Simulation summary

| Formula | Symmetry | Case | Functional | Remark | Result |
|---|---|---|---|---|---|
| calcium metavanadate (CaV2O6) | C2/m, No. 12 | Cr replacing vanadium, doped with 16.7% chromium | r2SCAN | - | cell parameter a 10.18 angstrom; cell parameter along the b axis 3.652 angstrom; c-axis length 7.063 angstrom; mean dopant–neighbour distance over the 5 closest atoms 1.796 angstrom; volume change per atom 0.002 % |
| β-zinc molybdate | - | Na replacing Mo, site fraction 1/4 | r2SCAN | doubtful: the cell may not be fully relaxed | cell parameter a 4.623 angstrom; mean dopant–neighbour distance over the 4 closest atoms 2.235 angstrom; volume change per atom 4.332 % |
| ordered Ba0.75Sr0.25Mg2 | R3m, No. 160 | Sn replacing Mg (site 4 of 4), site fraction 1/32 | r2SCAN | - | cell parameter a 6.560 angstrom; c-axis length 32.09 angstrom; mean dopant–neighbour distance over the 6 closest atoms 3.253 angstrom; volume change per atom -0.836 % |
| Sr2Ag4GaSn3 | C222, No. 21 | Ba replacing Sr, site fraction 1/6 | r2SCAN | doubtful: the k-mesh, or the interpolation on it, may be too coarse | cell parameter a 6.627 angstrom; cell parameter along the b axis 6.608 angstrom; c-axis length 11.38 angstrom; volume change per atom 1.535 % |
| W3As5Br | Cm | far pair | r2SCAN | - | cell parameter a 10.02 angstrom; cell parameter along the b axis 9.977 angstrom; c-axis length 7.949 angstrom; shortest Br–Br distance 3.112 angstrom |
| SrPtAuIn | R3m, No. 160 | Zn replacing In, site fraction 1/8 | r2SCAN | - | cell parameter a 4.648 angstrom; c-axis length 15.66 angstrom; mean dopant–neighbour distance over the 6 closest atoms 2.677 angstrom; volume change per atom -0.999 % |
| ordered Mg0.25Cd0.75Se0.25Te0.75 | Cm, No. 8 | - | r2SCAN | - | cell parameter a 16.81 angstrom; cell parameter along the b axis 4.552 angstrom; c-axis length 7.854 angstrom; density 5.146 g/cm3; average nearest-neighbour interatomic distance 2.731 angstrom; mean separation ⟨d⟩ between cadmium and its 4 closest neighbors 2.790 angstrom |
| Pt2PdAl | Fmmm, No. 69 | Ga replacing Al, site fraction 1/8 | r2SCAN | - | cell parameter a 7.658 angstrom; cell parameter along the b axis 7.701 angstrom; c-axis length 7.969 angstrom; mean dopant–neighbour distance over the 12 closest atoms 2.768 angstrom; volume change per atom 0.166 % |
| ordered Ge0.375Si0.625 | I-42m, No. 121 | As replacing Ge (site 1 of 2), site fraction 1/24 | r2SCAN | - | cell parameter a 5.526 angstrom; c-axis length 10.99 angstrom; mean dopant–neighbour distance over the 4 closest atoms 2.440 angstrom; volume change per atom -0.163 % |
| TiNbAu | P4/nmm | - | r2SCAN | - | cell parameter a 3.334 angstrom; c-axis length 9.302 angstrom; density 10.85 g/cm3; average nearest-neighbour interatomic distance 2.763 angstrom; separation of the closest pair of atoms 2.745 angstrom |
| FePd2Ni6 | C2/m, No. 12 | - | r2SCAN | - | cell parameter a 10.87 angstrom; cell parameter along the b axis 3.575 angstrom; c-axis length 5.737 angstrom; density 9.747 g/cm3; average nearest-neighbour interatomic distance 2.474 angstrom; cell angle beta (conventional cell) 108.4 degrees |
| WCrO4 | Cmmm, No. 65 | Sb replacing W, site fraction 1/4 | r2SCAN | not the ground state | cell parameter a 6.428 angstrom; cell parameter along the b axis 6.644 angstrom; c-axis length 2.982 angstrom; mean dopant–neighbour distance over the 6 closest atoms 1.995 angstrom; volume change per atom 1.033 % |
| Ni2Sn3 | P6_3/mmc, No. 194 | - | r2SCAN | - | cell parameter a 4.166 angstrom; c-axis length 12.41 angstrom; density 8.427 g/cm3; average nearest-neighbour interatomic distance 2.586 angstrom; separation of the closest pair of atoms 2.523 angstrom |
| melilite-type Sr2MnGe2O7 | - | S replacing O (site 2 of 3), site fraction 1/28 | r2SCAN | - | cell parameter a 8.308 angstrom; c-axis length 5.396 angstrom; mean shortest interatomic distance from the doping site 2.110 angstrom; volume change per atom 2.147 % |
| Sr2RuGa6 | P-3 | Ge substituting for Ga, 1 in 18 | r2SCAN | - | cell parameter a 6.026 angstrom; c-axis length 5.828 angstrom; mean dopant–neighbour distance over the 3 closest atoms 2.626 angstrom; volume change per atom 0.167 % |
| Al6Ge5 | R-3c, No. 167 | Ru replacing Al, site fraction 1/24 | r2SCAN | - | cell parameter a 11.44 angstrom; c-axis length 11.56 angstrom; mean dopant–neighbour distance over the 5 closest atoms 2.571 angstrom; volume change per atom -1.162 % |